Simulation summary

With LDA, we obtain for Zr₃Ru₂Cu intermetallic (Cmmm, no. 65) a density of states within about 0.2 eV of the Fermi level of 0.653 states/eV per atom. With LDA, we obtain for the niobium tin selenide NbSnSe₄ (C2/m, no. 12) a density of states within about 0.2 eV of the Fermi level of 0.439 states/eV per atom.